DFT results

Task: estimate the DFT-LDA result for a bilayer of GaSe-type In2SSe (Se-In-In-S from the bottom) on InSe in AbbA AbbA stacking (stacking written from the bottom layer up, anion sites capitalized, lattice mismatch fully accommodated by strain) (remark: not checked against measurements).
Answer: stacking energy relative to AbbA BccB 77.24 meV per unit cell, interlayer spacing d (between the facing atomic planes) 3.692 Å and dipole potential step (upper vacuum relative to lower vacuum) -200.8 mV

Task: estimate the r²SCAN+rVV10 result for a parallel bilayer of InSe in AbbA AbbA stacking (at +2% biaxial strain, sites lettered from the bottom, anions in capitals) (remark: not checked against measurements).
Answer: stacking energy relative to AbbA BccB 95.75 meV per unit cell and interlayer spacing d (between the facing atomic planes) 3.902 Å

Q: What does r²SCAN+rVV10 give for a parallel bilayer of GaSe-type AlTe on InSe in AbbA AbbA stacking (stacking written from the bottom layer up, anion sites capitalized, lattice mismatch fully accommodated by strain) (remark: not checked against measurements)?
A: The stacking energy relative to AbbA BccB is 81.83 meV per unit cell, the interlayer spacing d (between the facing atomic planes) is 4.101 Å and the dipole potential step (upper vacuum relative to lower vacuum) is 62.0 mV.

Q: What does r²SCAN+rVV10 give for a parallel bilayer of GaSe with its upper layer shifted 1/6 of the cell's long diagonal from AbbA AbbA stacking (sites lettered from the bottom, anions in capitals, AbbA BccB is at 1/3) (remark: not checked against measurements)?
A: The stacking energy relative to AbbA BccB is 41.62 meV per unit cell, the interlayer spacing d (between the facing atomic planes) is 3.684 Å and the dipole potential step (upper vacuum relative to lower vacuum) is -2.6 mV.